DFT results

| crystal | symmetry | case | method | work function Φ [eV] |
|---|---|---|---|---|
| (010) Ir1 Si2 Ti2 surface | No. 12 | 7.7 Å thick | MGGAC | 4.69 |